First-principles data

At the DFT-PBEsol level, the (001) surface of Mg2Sc2Zr (I4/mmm) (11.0 Å film) shows a mean density of states in a window of roughly ±0.2 eV centred on EF of 1.147 states/eV per atom.

According to WC, MnFeAl2 (Fm-3m) has a mean density of states in a window of roughly ±0.2 eV centred on EF of 1.152 states/eV per atom, an average electron speed at the Fermi level of 2.207 10⁵ m/s, a spin polarization near EF of -83.55 % and a maximum local spin moment of 2.089 μ_B.

According to DFT (r2SCAN), a Hf4MnRh3(110) slab (P4/mmm) (9.1 Å thin film) has a mean density of states in a window of roughly ±0.2 eV centred on EF of 0.540 states/eV per atom.

According to mBEEF, BaCa2Mg2Sn2 (R-3m) has a mean density of states in a window of roughly ±0.2 eV centred on EF of 0.208 states/eV per atom.

At the DFT (r2SCAN) level, a Hf2TaMoSi2(100) slab (Pmn21) (7.0 Å thin film) shows a mean density of states in a window of roughly ±0.2 eV centred on EF of 0.582 states/eV per atom.

At the DFT (r2SCAN) level, a (311) slab of damiaoite (PtIn2) (5.8 Å thin film) shows a mean density of states in a window of roughly ±0.2 eV centred on EF of 0.618 states/eV per atom.

At the WC+SOC level, a (100) surface slab of Ti3GaAl2 (approximately 8 Å in thickness, {112}-oriented in the parent tetragonal frame, indium in place of the outermost aluminum) shows a mean density of states in a window of roughly ±0.2 eV centred on EF of 1.239 states/eV per atom.

At the hybrid DFT (HSE06) level, a EuPd3(111) slab (Pm-3m) (4.7 Å thin film) shows a mean density of states in a window of roughly ±0.2 eV centred on EF of 0.736 states/eV per atom, a spin polarization near EF of 41.29 % and a maximum local spin moment of 6.931 μ_B.

According to DFT (r2SCAN), a 2D sheet of NbTe2 (P-6m2) (2 layers thick) has a mean density of states in a window of roughly ±0.2 eV centred on EF of 0.950 states/eV per atom.

At the DFT-PBEsol level, a (001) film of Ta3Mo (about 11 Å thick ({332} on the underlying cubic axes), with W for the outermost Ta) shows a mean density of states in a window of roughly ±0.2 eV centred on EF of 0.795 states/eV per atom.

According to hybrid DFT (HSE06), a bcc Cr(311) slab (5.5 Å thin film) has a mean density of states in a window of roughly ±0.2 eV centred on EF of 0.597 states/eV per atom.

At the DFT-PBEsol level, a Hf5VRu4(110) slab (P4/mmm) (4.5 Å thin film) (remark: not the ground state; doubtful) shows a mean density of states in a window of roughly ±0.2 eV centred on EF of 0.774 states/eV per atom.

At the hybrid DFT (HSE06) level, the (010) surface of AuNi3Sn3 (Cm) (4.0 Å film) shows a mean density of states in a window of roughly ±0.2 eV centred on EF of 0.577 states/eV per atom.

At the DFT-PBEsol level, a LaPd4Sn2(100) slab (P42/mnm) (4.0 Å thin film) shows a mean density of states in a window of roughly ±0.2 eV centred on EF of 0.781 states/eV per atom.

According to DFT (r2SCAN), CaNiSi2 (Cmcm) has a mean density of states in a window of roughly ±0.2 eV centred on EF of 0.389 states/eV per atom.

According to DFT (r2SCAN), an Au2SnSb(11-20) slab (R-3m) (4.1 Å thin film) has a mean density of states in a window of roughly ±0.2 eV centred on EF of 0.368 states/eV per atom.